Si (Fd-3m), periodically ordered alloy containing 1 Ti_Si per 16 Si lattice sites, neutral Si15Ti supercell, space group F-43m, uniaxial tension along [111], all other stress components relaxed
functional: r²SCAN
volume change at 15% tensile strain: 8.6 %
volume change at 17.5% tensile strain: 10.3 %
volume change at 18.4% tensile strain: 10.8 %
volume change at 20% tensile strain: 11.6 %
volume change at 22.5% tensile strain: 14.1 %